## Sn₂ZnN in No. 194
r2SCAN meta-GGA results
energy of formation: 0.46 eV per atom

## Co3CuInBi in P3m1
RPA@PBEsol results
remark: doubtful: it includes the strain energy of another functional's geometry
energy of formation: 0.32 eV per atom

## Sc2Si2O7 in P21/c
MACE-MPA-0 (machine-learned potential) results
energy of formation: -3.33 eV per atom

## Ti₂MnFeIr₂Al₂ in No. 115
DFT-LDA results
energy of formation: -0.78 eV per atom

## YbIrIn5 in P4/mmm
LAK results
energy of formation: -0.45 eV per atom

## Ta3VCo2 in Fmm2
r2SCAN meta-GGA results
energy of formation: -0.12 eV per atom

## CoNiCu₃Al₅ in No. 8
DFT-LDA results
remark: doubtful: it includes the strain energy of another functional's geometry
energy of formation: -0.38 eV per atom

## WCr₂PtC in No. 123
DFT (PBEsol) results
energy of formation: -0.08 eV per atom